Calculated properties

crystal, symmetry, theory, calculated band gap [eV]
Li12BiNb3O16, R3m, hybrid DFT (HSE06), 4.2
K₃NbTeS₃, P1, hybrid DFT (HSE06), 2.5
calcium palladium fluoride CaPdF₄, I4/mcm, hybrid DFT (HSE06), 3.4
lithium thallium calcium oxide LiTlCa₂O₄, I4/mmm, hybrid DFT (HSE06), 1.7
Mg-Rh-In compound MgRh₂In, Fm3̄m, DFT (r2SCAN), 0.0
iron zirconium ruthenium telluride FeZr₄Ru₃Te₄, Pm, r2SCAN+rVV10, 0.0
TiNbWPb, P4/nmm, DFT (r2SCAN), 0.0
alpha-Pt₂Si, -, r2SCAN+rVV10, 0.0